Simulation summary

sapphire (Al2O3), Ag_Al, N↑ − N↓ equivalent to 1 μB at q = -1 and 0 μB at q = -2 by HISS => configuration coordinate displacement ΔQ for the -1/-2 transition 3.92 amu^½ Å, peak atomic displacement for the -1/-2 charge-state pair 0.34 Å
am-SiO2 with a surface F concentration of 4.1 at./nm², Al atom (bonded to 2 C and Cl, and to F of the surface) of intact adsorbed AlMe2Cl, at a coverage of 0.69/nm² by r²SCAN ΔSCF on r²SCAN+rVV10 geometries (remark: not checked against measurements; one small patch, and a learned potential made the glass; the surface is metastable, as it has a lower form; at best metastable, as a reacted form is lower) => ΔEB(Al 2p3/2) relative to gaseous Me2AlCl (reference Al bound to 2 C and Cl) -0.85 eV, ground-state (initial-state) contribution to the Al 2p3/2 CLS relative to Al bonded to 2 C and Cl in gas-phase AlMe2Cl -0.10 eV, Al 2p3/2 core-level shift, final-state (screening) term, referenced to Al bound to 2 C and Cl in gaseous Al(CH3)2Cl -0.75 eV
a shorted capacitor of tetragonal (P4mm) PbTiO3 (001) between SrO-ended SrRuO3(001) electrodes, 17 cation planes thick, ending in TiO2, cubic perovskite SrRuO3 strained to fit the film, abrupt single-domain model, with Al in place of all the outermost cations at its top interface, polarized toward the top interface, reached by spontaneous reversal from the opposite polarity by LDA on r²SCAN+rVV10 geometries (remark: not checked against measurements; sensitive to spin; carriers spilled into the film in r2SCAN+rVV10, so barriers and fields reflect a pinned band edge, not the interface; sensitive to spin in the reference capacitor; a band edge is near the Fermi level in r2SCAN+rVV10, so carriers may spill into the film in the reference capacitor) => shift of the top interface's electron barrier from the stoichiometric interface's (with the stoichiometric capacitor polarized the opposite way) -0.39 eV
bare Si0.5Ge0.5(100), with buckled dimers (p(2×2)), surface Si atom (bonded to 2 Si and Ge, and to Cl and Ti of the adsorbate; 0.7 Å below the adsorbate-free surface's top heavy atom) beside reacted TiCl4 (split into Cl3Ti (on Ge and Si) and Cl (on Si)), coverage 0.82 per nm² by r²SCAN on r²SCAN+rVV10 geometries (remark: one random arrangement of the alloy; other products may be lower) => Q_Bader of Si (ground state) 0.24 e, Bader charge on Si in the core-hole state, including the charge of the hole -0.56 e
RuCl2(CO)3 adsorbed on Al-terminated RuAl(100) precovered with 5.6 CH3 per nm², 1.07 nm² cell by RPBE//rev-vdW-DF2 (remark: the same calculation in rev-vdW-DF2 missed its lab check on clean surfaces; the layer rearranges into a higher form than its reference, and a lower one may exist; an adsorbed state may be short-lived; it may split as it lands; it binds differently on the clean surface) => E_ads − E_ads(clean surface), positive if weaker 2.79 eV
amorphous In-Ga-Zn-O (In:Ga:Zn = 2:3:1), O atom (bonded to 2 Ga and 1 Zn; 2.82 Å from the defect) at an O vacancy (charge 0; the missing O was bonded to 1 In and 2 Ga; nearest metals Ga at 1.6 Å, In at 1.7 Å, Ga at 2.8 Å, Ga at 3.2 Å and Ga at 3.6 Å) by DFT-r2SCAN (remark: such values missed their lab check; a learned potential made the glass; includes a lasting rearrangement of the glass) => ¹⁷O NMR quadrupolar coupling parameter C_Q 4.85 MHz, EFG tensor asymmetry 0.44
bare NiAl(110), ordered monolayer of the phosphonic acid C10H6F17O3P (R-PO(OH)2 → RPO3H* + ½ H2, R = 1H,1H,2H,2H-perfluorodecyl), 2.89 molecules per nm², 1 per cell by r²SCAN+rVV10 on rev-vdW-DF2 geometries (remark: not checked against measurements) => reaction energy per molecule relative to the uncoated surface and gas-phase molecules (negative = favorable) -3.14 eV, work function Φ of the uncoated substrate 4.88 eV
Hacac adsorbed on Al-terminated Ni2Al3(10-11), Hacac: acetylacetone (enol) by rev-vdW-DF2 => shortest O–Al bond length between adsorbate and surface 1.85 Å, shortest C–Al bond length between adsorbate and surface 2.10 Å, maximum C–C bond distance in the adsorbate 1.52 Å, r_max(C–O), adsorbate-internal bonds 1.52 Å
polar Pca2₁ Hf0.5Zr0.5O2 containing Lu on 6.25% of cation sites together with compensating O-site vacancies on 1.56% of O sites, biaxially strained (0%) (111) film, single Hf15Zr15Lu2O63 SQS, coherent polarization reversal through the tetragonal structure by r²SCAN+rVV10 (remark: this method missed its lab check; probably an upper bound; real films switch at far lower fields) => intrinsic coercive field for forward switching, from the steepest slope of the energy path 11.0 MV/cm, intrinsic Ec from the steepest slope of the path (backward) 10.0 MV/cm
polar Pca2₁ ZrO2 containing Gd on 12.5% of cation sites together with compensating O-site vacancies on 3.12% of O sites, Zr28Gd4O62 SQS supercell, one configuration, matched to the polar phase's (111) plane at +2% biaxial strain, own lowest-energy orientation by DFT-r2SCAN (remark: not checked against measurements; the best-oriented polar phase is strongly distorted; 4f levels left out) => calculated bandgap energy (counting any defect levels) 4.0 eV
c-In2O3, nearest-neighbor Al_In–Mg_In pair, charge 0, spin 1/2, on the In site with 6 O at a mean 2.18 Å and the In site with 6 O at a mean 2.19 Å, about C1 symmetry, nucleus: Mg with 5 O at 2.01 to 2.28 Å, part of the defect, 2.6 Å from the atom with the most spin by DFT-HSE06 (remark: a lower, rearranged state exists; the isotropic part lacks core polarization) => ²⁵Mg A-tensor eigenvalue closest to zero 3.37 MHz, ²⁵Mg principal hyperfine coupling constant of intermediate magnitude 3.88 MHz, ²⁵Mg principal hyperfine coupling constant of largest magnitude 3.88 MHz
Mg at the (10-13)[1-210] symmetric tilt grain boundary of hcp Ru, solute coverage of one atom per 0.67 nm² by DFT-r2SCAN (remark: only its sign was checked against measurements; the host has moments that may be an artifact) => solute-induced change in the work of separation per solute atom in the Rice-Wang model, lowest-energy site on either fracture surface (negative = embrittling) -1.48 eV, Δ(2γ_int), solute at its most stable site on either fracture surface -0.36 J/m2
α-quartz GeO2, Ti_i, lowest-energy structure on the migration pathway by DFT-HSE06 (remark: a rival form or path lies close; not checked against measurements) => lowest principal value of the elastic dipole tensor for q = +4, EF = E_VBM (positive = expansive) -11.3 eV, median eigenvalue of Pij for q = +4 and EF = Ev (positive = lattice expansion) -7.6 eV, P_max(q = +4, EF = E_VBM), largest eigenvalue of the elastic dipole tensor (positive = expansion) -1.9 eV
gas-phase dissociative ionization e⁻ + SbH2(OSiMe3) → SbH2⁺ + OSiMe3 + 2 e⁻ by B2GP-PLYP-D3(BJ)//ωB97X-D3(BJ) (remark: not checked against measurements) => thermochemical threshold Eth(0 K) 12.11 eV
GaInO4Zn [R3m], Gd_In, ordered model, charge q = 0, n_def = 1×10²⁰ cm⁻³ by HSE06 (partly with r²SCAN force constants) + T-matrix and Boltzmann transport (remark: the same calculation in r2SCAN missed its lab check; the real, disordered material conducts heat much less well) => defect contribution to the mean phonon scattering rate at 0.5 THz 0.0042 ns⁻¹, defect contribution to the mean phonon scattering rate at 1 THz 0.073 ns⁻¹, defect contribution to the mean phonon scattering rate at 1.5 THz 0.55 ns⁻¹, defect contribution to the mean phonon scattering rate at 2 THz 29 ns⁻¹, defect contribution to the mean phonon scattering rate at 3 THz 23 ns⁻¹, defect contribution to the mean phonon scattering rate at 4 THz 40 ns⁻¹
zinc-blende SZn [F-43m], vanadium replacing Zn, ground-state structure at each charge state q by DFT-HSE06 (remark: not checked against measurements) => thermodynamic transition level ε(+1/0) relative to the valence band maximum at a hydrostatic volumetric strain of -1.5% 1.785 eV, thermodynamic transition level ε(+1/0) relative to the valence band maximum at a hydrostatic volumetric strain of +1.5% 1.787 eV, (+1/0) transition level above the valence band maximum under -2% biaxial (001) in-plane strain, for the lowest-energy orientation 1.709 eV, (+1/0) transition level above the valence band maximum under +2% biaxial (001) in-plane strain, for the lowest-energy orientation 1.658 eV, thermodynamic transition level (+1/0) relative to the valence band maximum, uniaxial stress along [110] giving -1% strain, energetically preferred orientation 1.735 eV, thermodynamic transition level (+1/0) relative to the valence band maximum, uniaxial stress along [110] giving +1% strain, energetically preferred orientation 1.741 eV